Computed values

| formula | space group | case | theory | remark | result |
|---|---|---|---|---|---|
| InGaZnO4 | P2/m, monoclinic | N substituting for O neighboring a vacancy on the O sublattice, ordered mixed crystal | PBE0 | the host may rearrange around N_O–v_O(+7); N_O–v_O(+7) may not be converged; N_O(+5) may not be converged | association energy for N_O (q = +5) + V_O (q = +2) → (N_O–V_O) (q = +7) (energy released on pairing) -1.72 eV |
| delta-AuSn | - | single platinum impurity atom | r²SCAN | it replaces Au; with a chemical potential of -0.21 eV for the replaced atom | heat of solution ΔH_sol from the pure element -1.10 eV |
| antiperovskite Sr3SnO | Pm-3m, cubic | Mn substituting for Sr, growth conditions most conducive to defect formation | r2SCAN+rVV10 with HSE06 band edges | - | midgap formation energy 1.45 eV |
| NP-LaPdSn(001) surface | - | top layer PdSn, then La | r²SCAN | - | azimuthally averaged tensile surface stress 1.0 N/m |
| In2AsP | I-42d | P vacancy | r2SCAN+rVV10 with HSE06 band edges | further charges may be stable | ε(−/+) − E_v 0.69 eV; E_c − ε(−/+) 0.22 eV |
| AlN | - | B substituting for Al neighboring C substituting for N | r²SCAN | B_Al–C_N(+3) has rearranged away from the named sites | ε(2+/3+) − E_v 0.33 eV |
| rhombohedral Fe2(SO4)3(10-14) surface | - | top layer O, then Fe2O3, from the bulk band edges | r2SCAN+U | - | electron affinity χ 5.58 eV |
| BaSrTi2O6 | I4mm, tetragonal | vacancy on the O sublattice, 4b site (0, 0.5, 0.01), under growth conditions most favorable to the defect | r2SCAN with HSE06 band edges | further charges may be stable; By its imaginary polar vibration the perfect crystal would distort at 0 K, and these numbers are for the undistorted form | midgap formation energy -2.89 eV |
| FexCd1−xPt (x = 0.5) | P4/mmm, tetragonal | substitutionally disordered alloy | r²SCAN | - | mean abs. μ_spin in Fe spheres 3.37 μB; mean abs. μ_spin in Pt spheres 0.24 μB |
| monoclinic GeP | - | vacancy on the Ge sublattice, most favourable growth environment for this defect, position 4i, (x, y, z) = (0.25, 0, 0.71) | r2SCAN+rVV10 with HSE06 band edges | further charges may be stable | midgap formation energy 1.05 eV |
| BaO3(010) surface | Aea2, orthorhombic | top layer O, then BaO | r²SCAN | - | surface formation energy 0.41 J/m^2 |
| Sr13Si14O | C2/m | (001) surface, ending in SrO over Si | r²SCAN | - | work function Φ 2.38 eV |
| ordered Hf0.875Ti0.125O2 | P1, triclinic | neutral vacancy on the O sublattice, 1a position, fractional coordinates 0.59, 0.86, 0.24, oxygen-rich environment | r²SCAN | - | unrelaxed formation energy E_f 6.24 eV; total magnetic moment change ΔM 0.0 μB |
| ordered InSb0.5P0.5(001) surface | P-4m2, tetragonal | top layer a half-occupied layer of In, then P and, on the other side, top layer a half-occupied layer of In, then Sb | r2SCAN+rVV10 | - | surface energy averaged over both terminations 0.82 J/m^2; mean tensile surface stress averaged over in-plane directions 0.2 N/m |
| CaLaAl3O7(100) surface | P21, monoclinic | top layer Ca, then a half-occupied layer of La and 2 O, from the bulk band edges | HSE06 | - | ionisation energy 4.25 eV |
| Sr2NdTaO6 | P21/c | O vacancy, site 4e at 0.18 0.04 0.27 | r2SCAN with HSE06 band edges | further charges may be stable | zero-phonon line for hole capture in charge state +1 3.52 eV; relaxation energy for hole capture in charge state +1 1.10 eV; mean phonon energy ħω for hole capture at q = +1 50 meV; lower limit on the Huang–Rhys factor for hole capture by a center of charge +1 22.1; classical barrier ΔE_b for non-radiative hole capture in the +1 charge state 1.33 eV; E_em (radiative h⁺ capture, initial charge +1) 2.42 eV |
| AlSiP3 | Pnma | Se on P's site, site 4c at 0.11 0.25 0.09, in the growth that favours it most | r2SCAN with HSE06 band edges | - | midgap formation energy 0.54 eV |
| maricite-type AgMgVO4(101) surface | - | top layer O (out of Ag2VO), then 2 O, Ag2V (out of Ag2VO) and V | r²SCAN | - | surface formation energy 0.83 J/m^2 |
| antiperovskite Co4N(111) surface | - | top layer a half-occupied layer of N, then 4 Co | r²SCAN | - | surface formation energy 1.99 J/m^2 |
| 1T'-TaTe2(20-1) surface | - | top layer Te, then Te and Te | r2SCAN+rVV10 | - | work function Φ 4.93 eV |
| rock-salt SrTe | Fm-3m | Li on Sr's site | r2SCAN+rVV10 with HSE06 band edges | further charges may be stable | luminescence band width at 300 K for capture of an electron by the defect with charge 0 0.29 eV |
| ordered Cd0.25Zn0.75Se | P-43m, cubic | Al substituting for Zn | r2SCAN with HSE06 band edges | - | ε(0/+) − E_v 2.08 eV; E_c − ε(0/+) 0.02 eV |
| Na4MgTeO6 | C2, monoclinic | Li substituting for Mg, growth conditions most conducive to defect formation | r2SCAN with HSE06 band edges | further charges may be stable | midgap formation energy 0.35 eV |
| Zr0.25Mg0.75 | P63/mmc | random alloy | r²SCAN | - | average first-neighbour Zr–Zr interatomic distance 3.06 Å; average first-neighbour Zr–Mg interatomic distance 3.20 Å; average first-neighbour Mg–Mg interatomic distance 3.17 Å |